amorphous InGaZnO4 of low density (4.75 g/cm³), Ga atom (bonded to 5 O at 1.85 to 2.06 Å), defect-free, quenched sample 7 | LAK on r²SCAN geometries (remark: such values missed their lab check; a learned potential made the glass) | quadrupole coupling C_Q of ⁷¹Ga 8.3 MHz